First-principles data

Calculations on barium copper oxide (BaCuO2) (Cmcm, no. 63) with GGA-PBEsol yield a density of states within about 0.2 eV of the Fermi level of 0.169 states/eV per atom, a spin polarisation near the Fermi level of -42.35 % and a largest spin moment on one atom of 0.492 μB.
Calculations on intermetallic Rh2ZnGa (P4/mmm, no. 123) with GGA-PBEsol yield an elastic Debye temperature of 420.1 K.